Q: What does transition-state theory on r²SCAN+rVV10 give for the reaction O-H* + AlMe3 → O-AlMe2* + CH4 (first ligand exchange) on α-cristobalite SiO$_2$(101) with 2.4 OSi(CH3)3 nm⁻² and 2.4 OH nm⁻² (1.63 nm² cell) (remark: this method missed its lab check on barriers)?
A: The log10(k$_f$/s⁻¹) at 400 °C starting from the adsorbed pre-reaction complex is 8.4.